Computed values

At the r2SCAN+rVV10 level, C6H12FeN8O8 (P-1) shows a m*h,b of 1.0 m_e and a mh at 7° to the (100) plane normal of 21 m_e. According to r2SCAN meta-GGA, monoclinic Np2 O5 (C2/c, #15) has a hole effective mass along the c axis of 5.2 m_e and a m*h,b of 6.6 m_e. According to r2SCAN meta-GGA, Zn2TiO4 (P4322) has a m* of holes parallel to the (001) plane of 1.5 m_e. At the r2SCAN meta-GGA level, tetragonal Fe4 Si3 Ti1 (P4/mmm, #123) shows a m* of holes parallel to the (001) plane of 0.20 m_e and a hole effective mass along the c axis of 0.86 m_e. According to r2SCAN meta-GGA, monoclinic Al1 As2 Li1 O7 (C2, #5) has a m*h,b of 1.7 m_e, a hole effective mass mh* at 4° from [001] of 5.4 m_e and a mh at 4° to the (100) plane normal of 6.7 m_e. At the r2SCAN meta-GGA level, Ag2HgF8 (P4/mcc) shows a m* of holes parallel to the (001) plane of 3.3 m_e and a hole effective mass along the c axis of 2.5 m_e. At the r2SCAN+rVV10 level, Cs2Ac2USe6 (C2/m) shows a m*h,b of 3.6 m_e and a hole effective mass along the a axis of 4.9 m_e. At the r2SCAN meta-GGA level, trigonal O8 S2 Sn1 Sr1 (P3̄, #147) shows a m* of holes parallel to the (001) plane of 2.2 m_e and a hole effective mass along the c axis of 4.1 m_e. At the r2SCAN meta-GGA level, KIF2 (R-3m) shows a m* of holes parallel to the (001) plane of 1.7 m_e and a hole effective mass along the c axis of 18 m_e. According to r2SCAN+rVV10, rhombohedral I6 In2 Zr1 (R3̄, #148) has a m* of holes parallel to the (001) plane of 0.59 m_e and a hole effective mass along the c axis of 11 m_e. According to r2SCAN+rVV10, hexagonal BaCl₂ has a m* of holes parallel to the (001) plane of 3.4 m_e and a hole effective mass along the c axis of 1.8 m_e. At the r2SCAN+rVV10 level, monoclinic Ca2 P2 S6 (C2/m, #12) shows a mh* (12° from a) of 2.0 m_e, a m*h,b of 2.5 m_e and an effective hole mass along a direction tilted 12° from the normal to the a–b plane of 3.5 m_e. According to r2SCAN meta-GGA, monoclinic B1 Ga1 H3 Na1 O10 P2 (C2/c, #15) has an effective hole mass along a direction tilted 2° from the normal to the a–b plane of 6.8 m_e, a m*h,b of 10 m_e and a mh* (2° from a) of 16 m_e. According to r2SCAN+rVV10, monoclinic K3 Pr1 Tb2 Te6 (C2/m, #12) has a m*h,b of 0.39 m_e, a hole effective mass along the a axis of 0.39 m_e and an out-of-plane hole effective mass (⊥ ab) of 2.1 m_e. At the r2SCAN+rVV10 level, C20H23N3O7 (P1) shows a hole effective mass along a direction 6° from [110] of 8.5 m_e and a hole effective mass along a direction 3° from [11̄0] of 15 m_e. At the r2SCAN+rVV10 level, monoclinic C₁₄H₁₉NO₂ (P2₁, #4) shows a hole effective mass along a direction 3° from [101̄] of 10 m_e, a m*h,b of 18 m_e and a hole effective mass along a direction 14° from [101] of 25 m_e. At the r2SCAN+rVV10 level, triclinic C₁₀H₁₀N₂O₈S₂Zn (P1̄, #2) shows a hole effective mass mh* at 13° from [010] of 17 m_e, a mh* (13° from a) of 37 m_e and an effective hole mass along a direction tilted 18° from the normal to the a–b plane of 42 m_e. According to r2SCAN+rVV10, FeSn2(CN)6 (P-3) has a m* of holes parallel to the (001) plane of 3.7 m_e and a hole effective mass along the c axis of 1.9 m_e. At the r2SCAN+rVV10 level, monoclinic Np1 S6 Sr2 U1 (P2₁/c, #14) shows an effective hole mass along a direction tilted 15° from the normal to the a–b plane of 13 m_e, a m*h,b of 18 m_e and a mh* (15° from a) of 49 m_e. According to r2SCAN+rVV10, monoclinic C₆H₆Cl₂KNO₃S (P2₁/c, #14) has a hole effective mass along the c axis of 22 m_e. According to r2SCAN+U, triclinic Cr1 Ni1 O3 (P1̄, #2) has a hole effective mass mh* at 15° from [001] of 1.1 m_e, a hole effective mass along a direction 17° from [11̄1] of 2.7 m_e and a hole effective mass at 13° from the normal to the ac plane of 4.7 m_e. According to r2SCAN+rVV10, monoclinic Bi1 Rb1 S3 Sn1 (P2₁/m, #11) has a hole effective mass mh* at 3° from [001] of 0.77 m_e, a m*h,b of 1.5 m_e and a mh at 3° to the (100) plane normal of 15 m_e. At the r2SCAN meta-GGA level, monoclinic Cd1 F6 Rb2 Tl2 (C2/m, #12) shows a mh* (6° from a) of 1.8 m_e, a m*h,b of 2.3 m_e and an effective hole mass along a direction tilted 6° from the normal to the a–b plane of 11 m_e. At the r2SCAN meta-GGA level, rhombohedral B6 Ba2 Cd1 O12 (R3̄, #148) shows a m* of holes parallel to the (001) plane of 2.5 m_e and a hole effective mass along the c axis of 8.1 m_e.